We ran DFT (r2SCAN) on Ga2Ca3N4 (C2/m, No. 12) and found that its εs is 15.
When MgSiF6 (R-3) is calculated with DFT (r2SCAN), the εs is 4.
When ordered SnSe0.5S1.5 (P-1, No. 2) is calculated with r2SCAN and r2SCAN+rVV10, the εs is 13.
When NiGeSe3 (C2/m, No. 12) is calculated with r2SCAN and r2SCAN+rVV10, the εs is 11.
When β-FeP4 (C2/c, No. 15) is calculated with DFT (r2SCAN), the εs is 20.
We ran r2SCAN and r2SCAN+rVV10 on PS3F (Pc, No. 7) and found that its εs is 5.
When BaF4 (P21/m, No. 11) is calculated with DFT (r2SCAN), the εs is 17.
When Cs3BiO3 (P213) is calculated with r2SCAN and r2SCAN+rVV10, the εs is 8.